First-principles data

When the reaction MoO2(acac)* + H2 → MoHO(OH)(acac)* on β-Si3N4(0001) with 6.0 OH and 6.0 NH per nm², carrying the product of O-H* + MoO2(acac)2 → O-MoO2(acac)* + Hacac (1.50 nm² cell) is calculated with rev-vdW-DF2//r²SCAN+rVV10 (remark: not checked against measurements; the slab has a lower form), the activation barrier (from the adsorbed state) is 1.49 eV, the transition-state energy (relative to the separated reactants) is 1.45 eV and the reaction energy (from the separated reactants to the adsorbed products) is 0.39 eV. When the etch step (*Ge)2(*SiCl)GeCl + Cl2(g) → (*Ge)2GeCl2 + *SiCl2 (Cl2 breaking the Ge-Si dimer bond) on Si0.5Ge0.5(100)-(2×1), with one Cl on each dimer atom (at the Ge that starts bonded to Cl at 2.16, Ge at 2.44, Ge at 2.45 and Si at 2.47 Å, whose 2.47 Å bond breaks, 1.22 nm² cell) is calculated with r²SCAN+rVV10 (remark: this method missed its lab check on barriers; a lower path may exist; a state is metallic, and so sensitive to the k-mesh; one random arrangement of the alloy), the activation barrier (from the adsorbed state) is 1.17 eV, the transition-state energy (relative to the separated reactants) is 0.97 eV, the reverse barrier is 2.72 eV and the overall barrier (largest rise from any state to a later one) is 1.17 eV.